DFT results

Formula	Symmetry	Method	Remark	Highest zone-center phonon [cm⁻¹]
BaAu₂Sn₂	P2₁/m	DFT (r2SCAN)	without LO-TO splitting	148